First-principles data

Within HSE06, Fe3Cr2Ti(PO4)6 [#1] is found to have a calculated least direct gap of 1.61 eV.
Ca4BiS2 [#63] was studied in r²SCAN+rVV10, where its calculated least direct gap equals 0.61 eV and its calculated band gap with spin-orbit coupling equals 0.32 eV.
Na2SrWF8 [#47] was studied in r²SCAN+U, where its calculated least direct gap equals 3.45 eV and its calculated band gap with spin-orbit coupling equals 3.42 eV.
RbLuZnTe2S [#63] was studied in HSE06, where its calculated least direct gap equals 2.00 eV, its calculated band gap with spin-orbit coupling equals 1.85 eV and its calculated least direct gap with spin-orbit coupling equals 1.85 eV.
Within r2SCAN, Li2Tl(CO3)(PO4) [P21/m] is found to have a calculated least direct gap of 2.30 eV and a calculated band gap with spin-orbit coupling of 2.15 eV.
Within r²SCAN+rVV10, Ba9As4S15 [#160] is found to have a calculated least direct gap of 2.29 eV.
Within HSE06, CuPuCl4 [#15] is found to have a calculated least direct gap of 3.04 eV.
Within HSE06, RbCeTe4 [P4/nbm] is found to have a calculated least direct gap of 1.21 eV.
Ba2MgAsP [#36] was studied in HSE06, where its calculated least direct gap equals 1.83 eV and its calculated band gap with spin-orbit coupling equals 1.57 eV.
Within HSE06, Sr6CaSn(BO3)6 [#148] is found to have a calculated least direct gap of 5.95 eV, a calculated band gap with spin-orbit coupling of 5.88 eV and a calculated least direct gap with spin-orbit coupling of 5.95 eV.
LiZn2Mn3O8 [#12] was studied in HSE06, where its calculated least direct gap equals 2.36 eV.
Within HSE06, TlMnPuCl6 [P-31c] is found to have a calculated least direct gap of 3.57 eV.
Within HSE06, magnesium aluminum hydride [#164] is found to have a calculated least direct gap of 6.17 eV and a calculated band gap with spin-orbit coupling of 5.75 eV.
Within HSE06, (NH4)4Rh(NO3)Cl6 [R32] is found to have a calculated least direct gap of 3.47 eV and a calculated band gap with spin-orbit coupling of 3.41 eV.
Within r²SCAN+U, MnFe(BO3)2 [P-1] is found to have a calculated least direct gap of 0.98 eV.
Within HSE06, BaTaSbS6 [#149] is found to have a calculated least direct gap of 1.04 eV, a calculated band gap with spin-orbit coupling of 0.89 eV and a calculated least direct gap with spin-orbit coupling of 0.99 eV.
Within HSE06, Tl2MoI2Cl4 [C2/m] is found to have a calculated least direct gap of 1.14 eV.
Li2ScReN4 [#24] was studied in HSE06, where its calculated least direct gap equals 3.33 eV, its calculated band gap with spin-orbit coupling equals 3.12 eV and its calculated least direct gap with spin-orbit coupling equals 3.32 eV.
UO2(H2AsO4)2·H2O [C2/c] was studied in HSE06, where its calculated least direct gap equals 4.82 eV, its calculated band gap with spin-orbit coupling equals 4.56 eV and its calculated least direct gap with spin-orbit coupling equals 4.56 eV.
Within HSE06, Rb3I2Cl [P-3m1] is found to have a calculated least direct gap of 4.90 eV, a calculated band gap with spin-orbit coupling of 4.56 eV and a calculated least direct gap with spin-orbit coupling of 4.56 eV.
Na2ZrSnS4 [#10] was studied in HSE06, where its calculated least direct gap equals 0.47 eV, its calculated band gap with spin-orbit coupling equals 0.24 eV and its calculated least direct gap with spin-orbit coupling equals 0.47 eV.
Within HSE06, CmVO3 [#62] is found to have a calculated least direct gap of 2.21 eV and a calculated band gap with spin-orbit coupling of 2.20 eV.
KCr2Cl6 [#162] was studied in HSE06, where its calculated least direct gap equals 0.59 eV.
KAg2NpCl8 [P-1] was studied in r²SCAN+rVV10, where its calculated least direct gap equals 0.24 eV and its calculated band gap with spin-orbit coupling equals 0.00 eV.